DFT results

- XeC2O4F2 (C2/m), biaxially strained by -4.5% in the (100) plane: rMS-RPBEl (remark: doubtful) hole effective mass m_h* harmonically averaged over directions 3.568 mₑ
- K2HfHF5 (Amm2), pressure: 8 GPa: DFT (PBEsol) calculated band-gap energy 5.23 eV
- ScWB2 (Amm2), at the lattice parameters of TiWB2: DFT-LDA calculated band-gap energy 0.00 eV
- Cr3WTi2C6 (C2/m), ε_[010] = -1.5%, uniaxial: DFT (PBEsol) mean atomic volume 9.0 Å³/atom
- MgCdZnSe3 (P63mc): GW (G₀W₀@HSE06) calculated band-gap energy 2.61 eV
- Hf2MnFe3 (R-3m): DFT (PBEsol) E_f -0.34 eV atom⁻¹
- ZnBi2O6 (C2): SOGGA reflectivity at 589 nm 28.94 %, refractive index at 589 nm 2.799, k at 589 nm 1.150, refractive index at 193 nm 2.315, k at 193 nm 0.935
- Cs2KInCl4 (Cm): HSE06 hybrid DFT calculated band-gap energy 3.79 eV
- Pd2NiSn (P4/nmm): HSE06 hybrid DFT lowest q = 0 optical phonon frequency ν_opt (minus sign if imaginary) 87.36 cm^-1
- MgHg3SeSTe2 (Cm): B3PW91 calculated band-gap energy 0.78 eV
- Ru2Ni6Si3Ge (Pm): DFT (PBEsol) mean atomic volume 11.6 Å³/atom
- Ca2AlSbO6 (Fm-3m): DFT (PBEsol) (remark: doubtful) hole effective mass m_h* harmonically averaged over directions 0.917 mₑ
- Ge2TeSe6 (C2/m), biaxially strained by +1.6% in the (010) plane: r2SCAN meta-GGA average DOS within approximately ±0.2 eV of the Fermi level 0.141 states/eV per atom
- CuGaF4 (P-43m), pressure: 4 GPa: MS2 calculated band-gap energy 0.00 eV
- Al6S2OSe6 (Imm2): GW (G₀W₀@r2SCAN) calculated band-gap energy 4.42 eV
- Hf4Zn2Sn5 (P2/m): DFT (PBEsol) E_f -0.24 eV atom⁻¹
- SbSe2 (C2/m): rVV10 hole effective mass m_h* harmonically averaged over directions 0.205 mₑ
- HgZn5S4Te2 (R3): Stillinger-Weber (force field) lowest q = 0 optical phonon frequency ν_opt (minus sign if imaginary) 73.08 cm^-1
- MoMnIrGe (F-43m): OFR2 (remark: doubtful) E_f -0.21 eV atom⁻¹
- ordered Ge0.375Si0.625C (P3m1): OFR2 average DOS within approximately ±0.4 eV of the Fermi level 0.209 states/eV per atom
- Pt3Al5 (Cmmm): DFT (PBEsol) Debye temperature (elastic) 315.4 K
- RbKNaCuF6 (F-43m): HSEsol largest local magnetic moment (spin contribution) 1.207 μB
- Cd3HgS2Se2 (R3m): r2SCAN meta-GGA E_f -0.62 eV atom⁻¹
- Au2HgSiSSe3 (Cm): DFT-LDA (remark: doubtful: it includes the strain energy of another functional's geometry) E_f -0.10 eV atom⁻¹